Ti2Pd2InBi in I-42d by r2SCAN => me* 1.10 m0